hexagonal barium zirconium selenide, P = 1 GPa by PBE (remark: without LO-TO splitting) -> ω_max(Γ) 290 cm^-1
Cd2PCl (space group P3m1) by PBEsol (remark: without LO-TO splitting) -> ω_max(Γ) 298 cm^-1
O6 Ta2 V1 (space group P-421m) by PET-OMat-S (machine-learned potential) (remark: without LO-TO splitting) -> ω_max(Γ) 845 cm^-1
B2 Ga1 N2 P1 (space group P3m1), P = 15 GPa by LDA (remark: without LO-TO splitting) -> ω_max(Γ) 1164 cm^-1